[PBE0-D3(BJ)//ωB97X-D3(BJ)] gaseous MoClBr, name: bromochloromolybdenum (remark: not checked against measurements): first vertical ionization energy = 8.69 eV, adiabatic IE = 8.53 eV, vertical electron affinity = 1.83 eV, adiabatic electron affinity Eea = 2.49 eV, vertical detachment energy (VDE) of the anion = 2.82 eV
[ωB97M-V//ωB97X-D3(BJ)] gaseous LaH2(OH), name: dihydrido(hydroxo)lanthanum (remark: not checked against measurements): first vertical ionization energy = 8.67 eV, adiabatic ionization energy (rearranged cation) = 6.24 eV, vertical electron affinity = 0.46 eV, adiabatic electron affinity Eea = 0.53 eV, vertical detachment energy (VDE) of the anion = 0.63 eV
[B2GP-PLYP-D3(BJ)//ωB97X-D3(BJ)] gaseous ScCp3, name: tris(cyclopentadienyl)scandium (remark: not checked against measurements): first vertical ionization energy = 6.73 eV, adiabatic IE = 6.60 eV, vertical electron affinity = 0.18 eV, adiabatic electron affinity Eea = 0.44 eV, vertical detachment energy (VDE) of the anion = 0.45 eV
[PBE0-D3(BJ)//ωB97X-D3(BJ)] gaseous AlHEt, name: ethylhydridoaluminium (remark: not checked against measurements): first vertical ionization energy = 7.35 eV, vertical electron affinity = 0.56 eV, adiabatic electron affinity Eea = 0.89 eV, vertical detachment energy (VDE) of the anion = 1.13 eV
[r2SCAN-D4//ωB97X-D3(BJ)] gaseous RuI(CO)2, name: dicarbonyliodoruthenium (remark: not checked against measurements): first vertical ionization energy = 8.74 eV, adiabatic IE = 8.41 eV, adiabatic electron affinity Eea = 2.76 eV
[r2SCAN-D4//ωB97X-D3(BJ)] gaseous RhCp(C2H4), name: (cyclopentadienyl)(ethylene)rhodium (remark: not checked against measurements): first vertical ionization energy = 6.81 eV, adiabatic IE = 6.57 eV, vertical electron affinity = 0.66 eV, adiabatic electron affinity Eea = 1.06 eV, vertical detachment energy (VDE) of the anion = 1.39 eV
[ωB97M-V//ωB97X-D3(BJ)] gaseous ZrCp(NMe2)3, name: (cyclopentadienyl)tris(dimethylamido)zirconium (remark: not checked against measurements): first vertical ionization energy = 7.15 eV, adiabatic IE = 6.67 eV
[B2GP-PLYP-D3(BJ)//ωB97X-D3(BJ)] gaseous PtOBr, name: bromooxoplatinum (remark: not checked against measurements; a ground state's spin is unsure): first vertical ionization energy = 10.40 eV, adiabatic IE = 10.07 eV, vertical electron affinity = 3.07 eV, adiabatic electron affinity Eea = 3.73 eV
[ωB97M-V//ωB97X-D3(BJ)] gaseous Co(OH), name: hydroxocobalt (remark: not checked against measurements; spin-contaminated; not a one-electron transition, so may not be a spectrum's first strong band): first vertical ionization energy = 8.12 eV
[PBE0-D3(BJ)//ωB97X-D3(BJ)] gaseous HfFCl2, name: dichlorofluorohafnium (remark: not checked against measurements): first vertical ionization energy = 8.19 eV, adiabatic IE = 7.86 eV, vertical electron affinity = 1.19 eV, adiabatic electron affinity Eea = 1.20 eV, vertical detachment energy (VDE) of the anion = 1.35 eV
[B2GP-PLYP-D3(BJ)//ωB97X-D3(BJ)] gaseous MoCl4(NEt2), name: tetrachloro(diethylamido)molybdenum (remark: not checked against measurements): first vertical ionization energy = 7.83 eV, vertical electron affinity = 2.57 eV, adiabatic electron affinity Eea = 3.35 eV
[ωB97M-V//ωB97X-D3(BJ)] gaseous SiMe2(NMe2)2, name: bis(dimethylamino)dimethylsilane (remark: not checked against measurements): first vertical ionization energy = 7.98 eV, adiabatic IE = 7.32 eV
[r2SCAN-D4//ωB97X-D3(BJ)] gaseous RuCp2, name: bis(cyclopentadienyl)ruthenium: first vertical ionization energy = 7.34 eV
[r2SCAN-D4//ωB97X-D3(BJ)] gaseous Se(OH)2, name: dihydroxoselenium (remark: not checked against measurements): first vertical ionization energy = 9.00 eV, adiabatic IE = 8.62 eV, adiabatic electron affinity Eea = 0.86 eV, vertical detachment energy (VDE) of the anion = 2.47 eV
[PBE0-D3(BJ)//ωB97X-D3(BJ)] gaseous SiH2Br, name: bromosilyl radical (remark: not checked against measurements): first vertical ionization energy = 8.76 eV, vertical electron affinity = 1.17 eV, adiabatic electron affinity Eea = 1.90 eV, vertical detachment energy (VDE) of the anion = 2.51 eV
[PBE0-D3(BJ)//ωB97X-D3(BJ)] gaseous SiF3(NiPr2), name: (diisopropylamino)trifluorosilane (remark: not checked against measurements): first vertical ionization energy = 8.81 eV, adiabatic IE = 8.32 eV
[r2SCAN-D4//ωB97X-D3(BJ)] gaseous Mg(OAc), name: (acetato)magnesium (remark: not checked against measurements): first vertical ionization energy = 6.94 eV, adiabatic IE = 6.79 eV, vertical electron affinity = 0.66 eV, adiabatic electron affinity Eea = 0.78 eV, vertical detachment energy (VDE) of the anion = 0.96 eV
[r2SCAN-D4//ωB97X-D3(BJ)] gaseous BMeBr, name: bromo(methyl)boron (remark: not checked against measurements): first vertical ionization energy = 8.04 eV, vertical electron affinity = 0.09 eV, adiabatic electron affinity Eea = 0.55 eV, vertical detachment energy (VDE) of the anion = 1.20 eV
[r2SCAN-D4//ωB97X-D3(BJ)] gaseous Zr(OH)4, name: tetrahydroxozirconium (remark: not checked against measurements): first vertical ionization energy = 10.05 eV, adiabatic IE = 9.94 eV
[PBE0-D3(BJ)//ωB97X-D3(BJ)] gaseous GeHFCl, name: chlorofluorogermyl radical (remark: not checked against measurements): first vertical ionization energy = 9.69 eV, adiabatic IE = 8.56 eV, vertical electron affinity = 1.96 eV, adiabatic electron affinity Eea = 2.76 eV, vertical detachment energy (VDE) of the anion = 3.29 eV
[CCSD(T)//ωB97X-D3(BJ)] gaseous WO(NMe2), name: (dimethylamido)oxotungsten (remark: not checked against measurements; spin-contaminated): first vertical ionization energy = 7.67 eV
[PBE0-D3(BJ)//ωB97X-D3(BJ)] gaseous CuCp(NH3), name: ammine(cyclopentadienyl)copper (remark: not checked against measurements): first vertical ionization energy = 6.72 eV, adiabatic IE = 6.62 eV
[r2SCAN-D4//ωB97X-D3(BJ)] gaseous SiMe(OEt)2, name: diethoxo(methyl)silicon (remark: not checked against measurements): first vertical ionization energy = 7.27 eV, adiabatic IE = 5.86 eV, vertical electron affinity = 0.30 eV, adiabatic electron affinity Eea = 0.98 eV, vertical detachment energy (VDE) of the anion = 1.74 eV
[PBE0-D3(BJ)//ωB97X-D3(BJ)] gaseous Ag(allyl), name: (allyl)silver (remark: not checked against measurements): first vertical ionization energy = 7.45 eV, adiabatic IE = 7.06 eV, vertical electron affinity = 0.69 eV, adiabatic electron affinity Eea = 0.81 eV, vertical detachment energy (VDE) of the anion = 0.81 eV